Computed values

* cubic calcium fluoride [Fm-3m, no. 225], complex formed by Na replacing Ca and O replacing F, defect charge of +2: r²SCAN (remark: such values missed their lab check, which had only other elements; HSE06 may give another structure) initial-state F 1s ΔBE referenced to the defect-free host (1 atom, distance to defect center 3.4 Å, algebraic minimum over 2 nonequivalent sites at that distance) 0.71 eV, initial-state F 1s core-level binding energy shift relative to the pristine crystal for an atom 3.4 Å from the defect center (higher value of 2 inequivalent site types at that distance) 1.27 eV, initial-state Ca 2p BE shift vs. pristine bulk (one atom, 3.5 Å from defect center) 0.77 eV, F 1s core-electron binding energy shift ΔCEBE referenced to defect-free bulk (initial-state model, mean of 2 atoms at a distance of 3.6 Å from the defect centre) 1.09 eV, initial-state Ca 2p BE shift vs. pristine bulk (one atom, 4.0 Å from defect center) 1.13 eV, F 1s core-electron binding energy shift ΔCEBE referenced to defect-free bulk (initial-state model, mean of 2 atoms at a distance of 4.0 Å from the defect centre) 1.14 eV